Na₃BiO₄ in P2/c, (0 1 0) slab, 13.4 Å film by LDA (remark: doubtful: it includes the strain energy of another functional's geometry) -> surface energy 0.7 J/m2
CrCo₄ in I4/m, (1 1 0) slab, 11.6 Å film by MEAM (force field) -> surface energy 2.0 J/m2
CaNbB₄ in P6/mmm, (112̄0) slab, 9.3 Å film by HSE06 (remark: doubtful: it includes the strain energy of another functional's geometry) -> surface energy 2.6 J/m2
vanadium(III) oxyfluoride in P4₁2₁2, (0 0 1) slab, 6.1 Å film by PBEsol -> surface energy 1.2 J/m2
W3Mo3Al2 in R32, (10-10) surface, 4.0 Å film by HISS (remark: doubtful: it includes the strain energy of another functional's geometry) -> surface energy 3.1 J/m2
Y₅Te in P4/mmm, (1 1 0) slab, 13.4 Å film by HISS (remark: doubtful: it includes the strain energy of another functional's geometry) -> surface energy 0.9 J/m2
PdAg₃ in Pmmn, (1 0 0) slab, 4.7 Å film by EAM (force field) -> surface energy 1.0 J/m2
Ag₂TeI₄ in I4/m, (1 0 0) slab, 16.0 Å film by r2SCAN -> surface energy 0.2 J/m2
SrNiGa₃ in I4mm, (1 0 0) slab, 6.4 Å film by HSE12s (remark: doubtful: it includes the strain energy of another functional's geometry) -> surface energy 1.0 J/m2
Ti₁₀Sn₇ in P3̄1m, (101̄1) slab, 8.7 Å film by r2SCAN -> surface energy 1.4 J/m2
Y₂Cu₂O₅ in C2/m, (1 0 0) slab, 5.7 Å film by MACE-MPA-0 (machine-learned potential) -> surface energy 0.7 J/m2
Cu₂HgGeS₃Se in Cm, (0 1 0) slab, 7.8 Å film by HSE06 -> surface energy 0.4 J/m2
ordered Mg₀.₄Cd₀.₆S₀.₂Te₀.₈ in Cm, (0 1 0) slab, 9.0 Å film by PET-OMAD-S (machine-learned potential) -> surface energy 0.3 J/m2
Ir₂NiCu₂Al₅ in Amm2, (0 1 0) slab, 4.2 Å film by HSE06 (remark: doubtful: it includes the strain energy of another functional's geometry) -> surface energy 1.6 J/m2
Mg6Bi2N in Fm-3m, (111) surface, 10.4 Å film by MACE-MPA-0 (machine-learned potential) -> surface energy 0.4 J/m2
MgSiPAs in Cc, (0 1 0) slab, 8.3 Å film by SevenNet-l3i5 (machine-learned potential) -> surface energy 0.7 J/m2
K₄H₃F in I4/mmm, (1 0 0) slab, 5.5 Å film by SevenNet-0+D3(BJ) (machine-learned potential) -> surface energy 0.2 J/m2
Ba2SiO2S2 in P21/m, (010) surface, 12.1 Å film by PBEsol -> surface energy 0.5 J/m2
MgZr₂In in I4/mmm, (1 0 0) slab, 8.7 Å film by PET-OMat-S (machine-learned potential) -> surface energy 1.3 J/m2
AgAl₃ in P4/nmm, (1 1 0) slab, 10.2 Å film by r2SCAN+SOC (remark: doubtful: it includes the strain energy of another functional's geometry) -> surface energy 1.1 J/m2
VRh in Cmmm, (1 0 0) slab, 8.6 Å film by PBEsol -> surface energy 3.2 J/m2
AlGeO3 in P-31m, (10-10) surface, 16.8 Å film by MACE-MPA-0 (machine-learned potential) -> surface energy 1.0 J/m2
Ti₂BN in Cmcm, (0 0 1) slab, 4.5 Å film by HSE06 (remark: doubtful: it includes the strain energy of another functional's geometry) -> surface energy 3.0 J/m2
FeCoPd₂ in I4/mmm, (1 0 0) slab, 3.7 Å film by r2SCAN (remark: doubtful: it includes the strain energy of another functional's geometry) -> surface energy 1.9 J/m2
In₄NP₂As in Cm, (0 1 0) slab, 6.0 Å film by r2SCAN+rVV10 -> surface energy 0.8 J/m2
Si₇C in I4̄2m, (1 0 0) slab, 10.3 Å film by r2SCAN+rVV10 -> surface energy 2.0 J/m2
NbAu₄ in I4/mmm, (1 0 1) slab, 11.4 Å film by HSE06 (remark: doubtful: it includes the strain energy of another functional's geometry) -> surface energy 1.5 J/m2
LaPtAl in Pnma, (0 0 1) slab, 15.6 Å film by PET-OMAD-S (machine-learned potential) -> surface energy 1.3 J/m2
Cu₂Al₃ in P3̄m1, (112̄0) slab, 4.1 Å film by PBEsol -> surface energy 1.2 J/m2
V₃CoNi₂ in P4/mmm, (1 1 0) slab, 7.1 Å film by OFR2 (remark: doubtful: it includes the strain energy of another functional's geometry) -> surface energy 2.9 J/m2
Mn2Rh6B in Fm-3m, (111) surface, 17.9 Å film by PET-OMat-S (machine-learned potential) -> surface energy 1.8 J/m2
ordered Mg₀.₄Cd₀.₄Hg₀.₂S in Cm, (0 1 0) slab, 6.1 Å film by rSCAN (remark: doubtful: it includes the strain energy of another functional's geometry) -> surface energy 0.5 J/m2